DFT results

Calculations on Ba4Bi2P (C2/m) with r2SCAN+rVV10 yield a V/N of 40.0 Å³/atom. Calculations on RbLaSi(CN2)4 (I-4, No. 82) with r2SCAN yield a V/N of 16.6 Å³/atom.